Computed values

elementary step Ir(CH2CHCH2)(CO)3* + O* ⟶ Ir(CH2CCH2)(CO)3* + OH* on O-precovered Ir(111) at 7.4 O per nm², 1.61 nm² cell; RPBE//rev-vdW-DF2 (remark: the barrier may be far too high, as the path may not begin at the reactant's lowest pose; the clean surface was searched harder than the layer; the clean surface's cell may differ in width); difference in gas-referenced transition-state energy between the covered and clean surfaces (covered − clean): 2.30 eV
the reaction MoO2(acac)2* + O* → MoO2(CH3C(O)CC(CH3)O)(acac)* + OH* on Mo(110) precovered with 4.6 O per nm², 1.75 nm² cell, acac: acetylacetonate; optB88-vdW//rev-vdW-DF2 (remark: the same calculation in rev-vdW-DF2 missed its lab check on clean surfaces' barriers; the clean surface's cell may differ in width); difference in gas-referenced transition-state energy between the covered and clean surfaces (covered − clean): 0.83 eV
the reaction SiH2Cl2* → SiHCl2* + H* on Si-terminated IrSi(011) (axes b < a < c) precovered with 19.1 Ir per nm², 1.57 nm² cell; optB88-vdW//rev-vdW-DF2 (remark: the same calculation in rev-vdW-DF2 missed its lab check on clean surfaces' barriers; the saddle is mainly another motion than the bond's breaking; the clean surface's value is doubtful); difference in gas-referenced transition-state energy between the covered and clean surfaces (covered − clean): -0.28 eV
step CH3CH(CH3)OH* → CH3CH(CH3)O* + H* on p-cymene-precovered Ru(0001) (0.6 p-cymene/nm²), 1.59 nm² cell, cymene: p-cymene; rev-vdW-DF2 (remark: this method missed its lab check on clean surfaces' barriers; the clean surface's cell may differ in width); difference in gas-referenced transition-state energy between the covered and clean surfaces (covered − clean): 0.02 eV
the reaction MoF5* + Si* → MoF4* + SiF* on Si-terminated tetragonal MoSi2(112) precovered with 16.9 Si per nm², 1.24 nm² cell; rev-vdW-DF2 (remark: this method missed its lab check on clean surfaces' barriers; the layer has a lower arrangement that the search missed; the surface itself rearranges; the layer rearranges into a lower form than its reference; the clean surface was searched harder than the layer); difference in gas-referenced transition-state energy between the covered and clean surfaces (covered − clean): 0.96 eV
reaction Rh(CH2CHCHCH2)(Cp)* → Rh(Cp)* + CH2CHCHCH2* on Rh(111) precovered with 5.7 NH per nm², 1.57 nm² cell; r²SCAN+rVV10//rev-vdW-DF2 (remark: the same calculation in rev-vdW-DF2 missed its lab check on clean surfaces' barriers; the barrier may be too high, as the path starts above the reactants' lowest state; the saddle has no imaginary mode on a rigid slab; DFT didn't follow the whole path; the slab's lower magnetic state isn't used; the clean surface's value is doubtful); difference in gas-referenced transition-state energy between the covered and clean surfaces (covered − clean): 2.12 eV
dissociation of SiHCl3* into SiCl3* and H* on the Si-terminated Mo3Si(110) surface precovered with 8.9 Si atoms/nm², 1.35 nm² cell; RPBE//rev-vdW-DF2 (remark: it binds differently on the clean surface; the clean surface's value is doubtful); difference in gas-referenced transition-state energy between the covered and clean surfaces (covered − clean): 0.83 eV